DFT results

At the DFT (r2SCAN) level, Zn2Ti3 (No. 139) shows a ΔE_f of -0.21 eV/atom.